When C4H16Cl2N8NiS4 in I4 is calculated with r2SCAN+rVV10, the formation energy per atom is -0.3 eV/atom.

When Ga2AuRbBr8 in P-3, trigonal is calculated with r2SCAN+rVV10, the formation energy per atom is -1.0 eV/atom.